| Crystal | Symmetry | System | Method | Remark | Result |
|---|---|---|---|---|---|
| surface reaction CH3NHCH2_ads → CH3NHCH_ads + H_ads on single-crystal Ru(0001) | - | - | optB88-vdW//rev-vdW-DF2 | the same calculation in rev-vdW-DF2 missed its lab check | activation barrier from the adsorbed reactant 0.38 eV |
| vacuum-separated HfO2 (-101) slab containing 8 cation layers and constructed from the monoclinic structure (space group P21/c) | - | with 2 adsorbed H2O per face in a 35 Å² surface unit cell | LDA on r²SCAN+rVV10 geometries | not checked against measurements | energy relative to the bulk monoclinic (P21/c) phase and free H2O at 0 K -9.7 meV per cation |
| Si | Fd-3m | ordered B-for-Si substitution (1 per 16 Si sites), Si15B (F-43m), uncharged cell, pure shear stress on (111) along [11-2], other stresses zero | RPBE | - | true shear stress (at 1.4% shear strain) 0.65 GPa; true shear stress (at 3.5% shear strain) 1.60 GPa; true shear stress (at 7% shear strain) 3.12 GPa; true shear stress (at 10.5% shear strain) 4.54 GPa; true shear stress (at 14% shear strain) 5.80 GPa; true shear stress (at 17.5% shear strain) 6.85 GPa |
| Ge-substituted Pca2₁ Hf0.5Zr0.5O2, 6.25% of cation sites | - | epitaxially strained to the (001) plane of the polar phase at +2% biaxial strain, in its own lowest-energy orientation, single Hf15Zr15Ge2O64 SQS | HSE06 on r²SCAN+rVV10 geometries | not checked against measurements | computed band gap (counting any defect levels) 5.6 eV |
| reaction Ta(CH3)3Cl2(g) + 2 Si3H8(g) → TaSi2(s) + SiCl2(g) + 3 SiH3CH3(g) + 7/2 H2(g) | - | - | optB88-vdW//rev-vdW-DF2 | this method missed its lab check, putting depositions too far uphill | electronic reaction energy -1.91 eV; reaction free energy with each gas at 1 bar (200 °C) -4.20 eV; reaction free energy with each gas at 1 bar (300 °C) -4.64 eV; reaction free energy with each gas at 1 bar (400 °C) -5.07 eV |
| oxygen interstitial (O_i) in amorphous Ga-Zn oxide with Ga:Zn = 2:1 | - | Q = -1, O coordination: 3 × Ga at 1.81, 1.93, 2.01 Å | r2SCAN | a learned potential made the glass | Bader charge of that O -1.33 e |
| SiCl4 adsorbed on the clean anatase TiO2(101) surface | - | coverage 0.86 per nm², reacted: split into SiCl3 (on O and Ti) and Cl (on Ti), 1 Si-Cl bond opened | r²SCAN+rVV10 | not checked against measurements; other products may be lower | reactive adsorption energy from the gas (negative if exothermic) -1.64 eV |
| bare Mo(110) surface | - | reaction [C8H17S]* + Mo(CO)6 → [C8H17S]Mo(CO)5* + CO at a full inhibitor layer of 1-octanethiol (bound by OctSH → C8H17S* + ½ H2; 5.9 per nm²), supercell area of 1.54 nm² | optB88-vdW//r²SCAN+rVV10 | not checked against measurements; a higher saddle may lie on the way; from a constrained structure, not a true saddle; the top may be a constrained point on the way into the layer | transition-state energy (relative to the separated reactants) 3.52 eV |